InScZnSSe3 (space group P1) | r2SCANh | computed minimum direct band gap 3.204 eV
GaBa2O3Cl (space group P4/nmm) | HSE06 | computed minimum direct band gap 3.741 eV